Calculated properties

DyNiZn (P-62m) was studied in DFT-r2SCAN, where its bulk resistivity times mean free path along the axis where the product is largest equals 18.7 ×10⁻¹⁶ Ω m².
CaMg3Pd4 (P4/mmm) was studied in DFT-r2SCAN, where its formation energy from the elements equals -0.66 eV/atom.
Rb3Sr2PaO6 (C2/m) was studied in r2SCAN shifted to the HSE06 gap, where its n(589 nm, E ⊥ ab) equals 1.79, its refractive index along the b axis at 589 nm equals 1.83 and its refractive index along the a axis at 589 nm equals 1.83.
Within r2SCAN+U, VP2O7 (P-1) is found to have an E(VB) − E(VB−1) in the spin channel of the valence-band maximum of 0.02 eV.
Sr2Rh4Sn3Bi (P-4m2) was studied in DFT-r2SCAN, where its mean atoms-in-molecules (AIM) charge on Sr equals 1.43 e, its mean atoms-in-molecules (AIM) charge on Rh equals -0.90 e, its mean atoms-in-molecules (AIM) charge on Sn equals 0.23 e and its mean atoms-in-molecules (AIM) charge on Bi equals 0.08 e.
Bi2CuMnSe5 (Cmc21) was studied in DFT-HSE06, where its theoretical bandgap Eg for a single spin orientation equals 1.46 eV.
InOF (Fddd) was studied in DFT-r2SCAN, where its electric field gradient (EFG) Vzz at indium nuclei equals 11.5 ×10²¹ V/m², its ηQ(In) equals 0.80, its unsigned quadrupole coupling constant (QCC) of In equals 214 MHz, its In NQR frequency ν_NQR (highest line) equals 33.7 MHz, its electric field gradient (EFG) Vzz at oxygen nuclei equals -1.26 ×10²¹ V/m² and its ηQ(O) equals 0.35.
Within DFT-r2SCAN, TiPd2Au (Pmmn) is found to have a CIELAB lightness L* of 79, a CIELAB a* of 3, a b* (CIELAB color) of 0.00 and a colour coordinate C* (CIELAB) of 3.
Measurements on Cs2S (Pnma) find a density of 4.15 g/cm³ (pycnometric) and a bulk modulus of 6.7 GPa. Within r2SCAN+rVV10, caesium sulfide (P63/mmc) is found to have a shear modulus μ of 9.2 GPa, an E of 24.1 GPa, a Poisson's ratio of 0.31, a crystal density of 4.47 g/cc, a B of 20.1 GPa and a universal anisotropic index of 1.1.
Within DFT-r2SCAN, NaLi2PO4 (Pnma) is found to have a mean Na Bader volume of 8.3 Å3, a mean Li Bader volume of 3.0 Å3, a mean P Bader volume of 2.8 Å3 and a mean O Bader volume of 16.6 Å3.
Within r2SCAN+rVV10, CrZr3Te8 (R-3m) is found to have a formation energy from the elements of -0.85 eV/atom.
NdPdSn (P-62m) was studied in DFT-r2SCAN, where its mean atoms-in-molecules (AIM) charge on Nd equals 1.50 e, its mean atoms-in-molecules (AIM) charge on Pd equals -1.18 e and its mean atoms-in-molecules (AIM) charge on Sn equals -0.32 e.
BaNb7O9 (P4/mmm) was studied in DFT-r2SCAN, where its Ba 5d partial density of states at the Fermi level per eV per Ba atom equals 0.028, its Nb 4d partial density of states at the Fermi level per eV per Nb atom equals 0.43 and its O 2p partial density of states at the Fermi level per eV per O atom equals 0.031.
Within DFT-r2SCAN, Y2HfPd9 (P4/mmm) is found to have a bare Drude plasma energy of 4.03 eV, an energy of the lowest-lying plasmon of 9.52 eV, a solar absorptance αs (opaque) of 50 %, a T_lum (film thickness 10 nm) of 13 %, a spectral width of the hyperbolic regime of 0.00 eV and an average imaginary part of the interband relative permittivity (800–2500 nm) of 6.7.
C11H15ClN2O2 (P21/m) was studied in DFT-HSE06, where its theoretical Eg equals 2.54 eV.
Within r2SCAN+rVV10, C15H11N3O4S (P21) is found to have a C 2p orbital occupancy per atom of 2.8, an occupied C 2p band center relative to the valence band maximum of -5.12 eV, a H 1s orbital occupancy per atom of 0.7, an occupied H 1s band center relative to the valence band maximum of -6.26 eV, an O 2p orbital occupancy per atom of 4.6 and an occupied O 2p band center relative to the valence band maximum of -4.01 eV.
Within r2SCAN+rVV10, MnSb2Te4 (C2/m) is found to have a formation energy relative to the convex hull of 15 meV per atom, a cohesion energy of 2.96 eV/atom, a crystal density of 6.15 g/cc and an energy of formation including the spin-orbit interaction of -0.229 eV/atom.
Within r2SCAN+rVV10 shifted to the HSE06 gap, Ba3GeP4 (Pnma) is found to have a long-wavelength index of refraction of 3.42, a high-frequency dielectric constant ε∞ of 11.7, an index of refraction n for 589 nm light of 3.39, a long-wavelength birefringence of 0.714, a Δn(589 nm) of 1.077 and a threshold energy for direct absorption of 1 per micrometer of 1.27 eV.
CoIr3 (R-3m) was studied in DFT-r2SCAN, where its Co-site μ_spin magnitude (incl. SOC) equals 1.94 μ_B, its Ir-site μ_spin magnitude (incl. SOC) equals 0.13 μ_B and its net spin magnetic moment including spin–orbit interaction equals 1.96 μB per formula unit.
Within DFT-r2SCAN, LaMgPd2Ge2 (P-3m1) (remark: metallic, and in good metals electrons carry most of the heat) is found to have an electronic part of the thermal conductivity at 300 K derived from the electrical resistivity via the W–F law of 14 W m⁻¹ K⁻¹, a Pugh's ductility index (B/G) of 2.34, a longitudinal speed of sound of 4.62 km/s, a transverse speed of sound of 2.41 km/s, a Debye velocity of 2.69 km/s, a θD of 298 K and a theoretical minimum κL of 0.72 W m⁻¹ K⁻¹.
YFeGa4 (P21/m) was studied in DFT-r2SCAN, where its mean atoms-in-molecules (AIM) charge on Y equals 1.61 e, its mean atoms-in-molecules (AIM) charge on Fe equals -0.30 e and its mean atoms-in-molecules (AIM) charge on Ga equals -0.33 e.
Within DFT-r2SCAN, Ni2InGa (P63/mmc) is found to have a Ni–Ga nearest-neighbor distance of 2.42 angstrom and a Ni–In nearest-neighbor distance of 2.67 angstrom.
Sr2Ag3Zn5 (P-4m2) was studied in DFT-r2SCAN, where its density of states at the Fermi level equals 0.43 per eV per atom.
LiTaCoGa (F-43m) was studied in DFT-r2SCAN, where its theoretical direct band gap with SOC equals 1.52 eV.
Experimentally, TiO2 (anatase, I41/amd) has a refractive index of 2.5612 (at 589.3 nm). Experimentally, TiO2 (rutile, P42/mnm) has an electronic permittivity of 7.3 (square of refractive index) and a size of the birefringence of 0.287 (mean value). TiO2 (C2/m) was studied in r2SCAN shifted to the HSE06 gap, where its long-wavelength index of refraction equals 2.35, its high-frequency dielectric constant ε∞ equals 5.51, its index of refraction n for 589 nm light equals 2.45, its long-wavelength birefringence equals 0.240, its Δn(589 nm) equals 0.261 and its V-number equals 18.
Within DFT-HSE06, Pr7C3I10 (P-1) (remark: 4f levels left out) is found to have a theoretical Eg of 0.00 eV.
Within r2SCAN+U, CoRh2IrO8 (P2/m) is found to have a plasma energy of 2.19 eV, a Fermi-surface rms average of vF of 2.12 ×10⁵ m/s, a ρλ of 23.4 ×10⁻¹⁶ Ω m², a lowest free-carrier plasma energy of 1.76 eV, a largest principal value of ωp of 2.77 eV and a ρλ product along the best axis of 16.3 ×10⁻¹⁶ Ω m².
Within DFT-r2SCAN, BaPdAgSn2 (P4/nmm) (remark: metallic, and in good metals electrons carry most of the heat) is found to have a Pugh's ductility index (B/G) of 2.63, a longitudinal speed of sound of 3.59 km/s, a transverse speed of sound of 1.80 km/s, a Debye velocity of 2.02 km/s, a θD of 205 K and a theoretical minimum κL of 0.46 W m⁻¹ K⁻¹.
YPd6Sn4 (P-6m2) was studied in DFT-r2SCAN, where its average imaginary part of the interband relative permittivity (800–2500 nm) equals 39.
Within DFT-r2SCAN, YNiSi (Pnma) is found to have an electric field gradient (EFG) Vzz at silicon nuclei of 2.27 ×10²¹ V/m² and a ηQ(Si) of 0.31.
Ba2AuTeSe5 (Cmc21) was studied in DFT-HSE06, where its theoretical Eg equals 0.00 eV.
Within r2SCAN shifted to the HSE06 gap, Pb2CuNpO8 (C2/m) is found to have a long-wavelength index of refraction of 2.46, a high-frequency dielectric constant ε∞ of 6.08, an index of refraction n for 589 nm light of 3.06, a long-wavelength birefringence of 0.478, a Δn(589 nm) of 1.506 and a threshold energy for direct absorption of 1 per micrometer of 2.18 eV.